DFT results

r²SCAN+rVV10 in VASP gives a 4-atom In cluster on monolayer MoSe2 (unreacted with the surface) (remark: this method missed its lab check) a total energy difference, heaped or upright configuration minus flat-lying configuration of 0.72 eV. rev-vdW-DF2 gives Re_3 supported on β-Si₃N₄ (101̄0) with 4.5 NH₂ per nm² and 4.5 NH per nm² (without surface reaction) (remark: the same calculation in r2SCAN+rVV10 missed its lab check; may include a change of the surface itself; rests on an intact structure that is metastable against reacting with the surface; the program warned about an electronic state; the flat form isn't level) a total energy difference, heaped or upright configuration minus flat-lying configuration of -0.04 eV.